Calculated properties

ωB97M-V/SMD//B3LYP-D4 gives the fifth transition state in the aqueous cleavage of the Zr-O bond of Zr(OH)3-OZr(OH)3 (a cluster model of ZrO2) by HF2⁻ (3 further explicit waters, etchant at 1 mol/L, a path on which the metal first binds the new group; at this point: Zr-O breaks) an intrinsic atomic orbital charge on the central Zr of 1.80 e and an intrinsic atomic orbital charge on the leaving O of -0.73 e.